First-principles data

Compound  Symmetry  System  Method  Ionization energy [eV]
SrLaGaO₄ (100) surface  I4mm  t_film = 7.7 Å  DFT (PBEsol)  4.63